{"compound": "Sc4Hf5ZrCo4 intermetallic", "space_group": "P1", "method": "r2SCAN+rVV10", "remark": "doubtful: it includes the strain energy of another functional's geometry", "formation energy referenced to the C2/m phases of Sc2Zr3Co2 and Sc2Hf3Co2 [meV/atom]": 1.284}